First-principles data

| formula | symmetry | system | functional | remark | atomic volume [Å³/atom] |
|---|---|---|---|---|---|
| Sr$_{2}$FeNbO$_{6}$ | C2/m, No. 12 | - | PBEsol | not the ground state | 12 |
| Ta$_{2}$Au$_{3}$ | I4/mmm, No. 139 | -1% uniaxial strain parallel to [100] | r2SCAN | - | 17 |